Task: estimate the r2SCAN+rVV10 result for GdYSe2S (Cmcm).
Answer: energy of formation -2.3 eV/atom

Task: estimate the r2SCAN+rVV10 result for GdN3H6 (R-3c, #167).
Answer: energy of formation -0.7 eV/atom

Task: estimate the r2SCAN+rVV10 result for ilmenite VCoO3 (R-3, #148).
Answer: energy of formation -2.1 eV/atom

Task: estimate the r2SCAN+U result for Nb2MnO6 (R3, #146).
Answer: energy of formation -2.8 eV/atom

Q: What does DFT (r2SCAN) give for BaSr2Ti2O7 (I4/mmm)?
A: The energy of formation is -3.4 eV/atom.

Q: What does vdW-DF-cx give for NbHSe2 (P63/mmc, #194)?
A: The energy of formation is -0.8 eV/atom.

Task: estimate the r2SCAN+U result for LiMgVF7 (C2).
Answer: energy of formation -3.3 eV/atom

Task: estimate the r2SCAN+rVV10 result for ordered CdTe0.5Se0.5 (R3m, #160).
Answer: energy of formation -0.6 eV/atom

Task: estimate the r2SCAN+rVV10 result for AgCs4Cl5 (C2, #5).
Answer: energy of formation -2.0 eV/atom

Task: estimate the r2SCAN+rVV10 result for NaInTe2 (Ibam).
Answer: energy of formation -0.7 eV/atom

Q: What does DFT (r2SCAN) give for Ga3PSe3 (Cmc21, #36)?
A: The energy of formation is -0.6 eV/atom.

Task: estimate the r2SCAN+rVV10 result for CsAlTiO4 (C2/m).
Answer: energy of formation -3.1 eV/atom

Task: estimate the r2SCAN+U result for Li3MnO2F2 (Cmmm).
Answer: energy of formation -2.6 eV/atom

Task: estimate the DFT-PBE result for Os7Hf4As6 (Im-3m, #229).
Answer: energy of formation -0.3 eV/atom

Task: estimate the r2SCAN+U result for CoMnO4H (P21, #4).
Answer: energy of formation -1.4 eV/atom

Task: estimate the DFT (r2SCAN) result for Mn2NaSbTe (I41md, #109).
Answer: energy of formation -0.6 eV/atom

Task: estimate the DFT (r2SCAN) result for PrCs3S3 (C2/m, #12).
Answer: energy of formation -1.7 eV/atom

Q: What does DFT (r2SCAN) give for RuMgLi2H6 (P-31m, #162)?
A: The energy of formation is -0.4 eV/atom.

Task: estimate the DFT (r2SCAN) result for YNaSF2 (P4mm, #99).
Answer: energy of formation -3.2 eV/atom

Task: estimate the DFT (r2SCAN) result for InPtLu (Pnma, #62).
Answer: energy of formation -1.1 eV/atom

Q: What does DFT (r2SCAN) give for Cs2KCd3P3 (P-62m)?
A: The energy of formation is -0.4 eV/atom.

Q: What does r2SCAN+U give for Mn4NiNa2Cl13 (P-1, #2)?
A: The energy of formation is -1.5 eV/atom.

Task: estimate the r2SCAN+rVV10 result for V2O5 (C2/m, #12).
Answer: energy of formation -2.5 eV/atom
Measurements on V2O5 (Pmmn) find a formation enthalpy of -370.6 kcal/mol (298.15 K).

Q: What does r2SCAN+rVV10 give for Cd2MgS3 (Cmc21, #36)?
A: The energy of formation is -1.1 eV/atom.